DFT results

ordered Mg0.25Zn0.75Te (No. 121) by r2SCAN meta-GGA → density 5.08 g/cm³, energy above competing phases 13 meV/atom, cohesive energy 2.58 eV/atom